formula; symmetry; theory; remark; formation energy referenced to the Pmc21 phases of SeO2 and TeO2 [meV per atom]
TeSeO4; Pmc21; r2SCAN+D3(BJ); doubtful: the cell and its end members may not have kept one structure; -3.825